First-principles data

At the DD-r2SCANH with spin-orbit coupling level, LiAlMo2O8 (space group P-3m1) shows a DD-r2SCANH minimum direct gap minus fundamental gap of 0.11 eV.
According to DD-r2SCANH with spin-orbit coupling, Cs4MoO5 (space group I4) has a DD-r2SCANH minimum direct gap minus fundamental gap of 0.06 eV.
At the DD-r2SCANH with spin-orbit coupling level, RbAgO (space group I4/mmm) shows a DD-r2SCANH minimum direct gap minus fundamental gap of 0.00 eV.
At the DD-r2SCANH with spin-orbit coupling level, CsSn2Br5 (space group Ima2) shows a DD-r2SCANH minimum direct gap minus fundamental gap of 0.19 eV.
According to DD-r2SCANH with spin-orbit coupling, PbCuScS3 (space group Cmcm) has a DD-r2SCANH minimum direct gap minus fundamental gap of 0.51 eV.
At the DD-r2SCANH with spin-orbit coupling level, Rb2BiS2F (space group P-3m1) shows a DD-r2SCANH minimum direct gap minus fundamental gap of 0.59 eV.
At the DD-r2SCANH with spin-orbit coupling level, RbF2 (space group I4/mmm) shows a DD-r2SCANH minimum direct gap minus fundamental gap of 0.00 eV.
According to DD-r2SCANH with spin-orbit coupling, KYO2 (space group R-3m) has a DD-r2SCANH minimum direct gap minus fundamental gap of 0.20 eV.
According to DD-r2SCANH with spin-orbit coupling, CsAuO (space group Cmcm) has a DD-r2SCANH minimum direct gap minus fundamental gap of 0.06 eV.
At the DD-r2SCANH with spin-orbit coupling level, LaCd2SbO6 (space group P42/n) shows a DD-r2SCANH minimum direct gap minus fundamental gap of 0.00 eV.
At the DD-r2SCANH with spin-orbit coupling level, polar orthorhombic ZrO2 shows a DD-r2SCANH minimum direct gap minus fundamental gap of 0.15 eV.
According to DD-r2SCANH with spin-orbit coupling, Cs2HfBrCl5 (space group Cm) has a DD-r2SCANH minimum direct gap minus fundamental gap of 0.00 eV.
According to DD-r2SCANH with spin-orbit coupling, As2TeS2 (space group P21/c) has a DD-r2SCANH minimum direct gap minus fundamental gap of 0.02 eV.
According to DD-r2SCANH with spin-orbit coupling, Cs2RbCoCl6 (space group Fm-3m) has a DD-r2SCANH minimum direct gap minus fundamental gap of 0.04 eV.
At the DD-r2SCANH with spin-orbit coupling level, Zn(OH)I (space group Cc) shows a DD-r2SCANH minimum direct gap minus fundamental gap of 0.03 eV.
At the DD-r2SCANH level, VO2F (space group Cc) shows a DD-r2SCANH minimum direct gap minus fundamental gap of 0.00 eV.
According to DD-r2SCANH with spin-orbit coupling, ordered Zr0.5Ti0.5O2 (space group Pnc2) has a DD-r2SCANH minimum direct gap minus fundamental gap of 0.00 eV.
According to DD-r2SCANH with spin-orbit coupling, antifluorite Rb2O (space group Fm-3m) has a DD-r2SCANH minimum direct gap minus fundamental gap of 0.71 eV.
At the DD-r2SCANH level, ScAlCO (space group R-3m) shows a DD-r2SCANH minimum direct gap minus fundamental gap of 1.05 eV.
According to DD-r2SCANH, PSCl (space group Ama2) has a DD-r2SCANH minimum direct gap minus fundamental gap of 0.43 eV.
According to DD-r2SCANH with spin-orbit coupling, YHfF7 (space group P21) has a DD-r2SCANH minimum direct gap minus fundamental gap of 0.02 eV.
At the DD-r2SCANH with spin-orbit coupling level, Na3SbS3 (space group R3m) shows a DD-r2SCANH minimum direct gap minus fundamental gap of 0.25 eV.
At the DD-r2SCANH with spin-orbit coupling level, Sr2TiO4 (space group P4/mmm) shows a DD-r2SCANH minimum direct gap minus fundamental gap of 0.00 eV.
At the DD-r2SCANH with spin-orbit coupling level, CuAl5Se8 (space group F-43m) shows a DD-r2SCANH minimum direct gap minus fundamental gap of 0.00 eV.